optPBE-vdW run on MgPb4Se5 (space group C2/m), (010) facet, 8.4 Å film finished: computed band-gap energy = 1.3 eV
hybrid DFT (HSE06) run on Sc3RhNi2Sn3 (space group P-62m), (10-10) facet, 18.8 Å film finished: mean density of states in a window of roughly ±0.2 eV centred on E_F = 0.359 states/eV per atom
WC run on B2 RhGa, (110) facet, 4.2 Å film finished: workfunction = 4.7 eV
hybrid DFT (HSE06) run on TiNiP (space group Pnma), (001) facet, 13.7 Å film finished: workfunction = 3.8 eV
MN15-L run on silicon (Si), substitutional Re dopant (Re_Si), 1 in 32 finished: total spin moment per cell = 1 μB, maximum site-projected spin moment = 1.034 μB
PET-OMat-S (machine-learned potential) run on Cs2AgNbSe4 (space group C2/c), I substituting for Se (I_Se), 1 in 16 finished: energy of substitution = 0.4 eV
DFT (r2SCAN) run on Au2In2SnBi (space group R3m), neutral Sn-on-Bi antisite (Sn_Bi), 24-atom cell (remark: doubtful: the result may have an error that comes from the set-up or the analysis) finished: average displacement of first-nearest-neighbor atoms away from the defect site = -0.053 Å
MS0 run on BaCoF6 (space group R-3m) finished: computed band-gap energy = 0.0 eV
DFT (PBEsol) run on gallium vanadate (GaVO4) (space group P2/c) finished: cell volume per atom = 10 Å³ per atom
DFT (r2SCAN) run on Ba3MnSb2O9 (space group P-3m1), Sn substituting for Sb (Sn_Sb), 1 in 4 finished: mean density of states in a window of roughly ±0.4 eV centred on E_F = 0.105 states/eV per atom, spin polarization near E_F = 91.04 %, total spin moment per cell = 8.964 μB, maximum site-projected spin moment = 4.291 μB
DFT (PBEsol) run on Pd15AgSn4 (space group P4/mmm), neutral Sn vacancy (site 1 of 2), 40-atom cell finished: mean density of states in a window of roughly ±0.4 eV centred on E_F = 0.709 states/eV per atom
MACE-MPA-0 (machine-learned potential) run on T′-La2CuO4 (space group I4/mmm), Na substituting for La, 1 in 10 finished: energy of substitution = 7.6 eV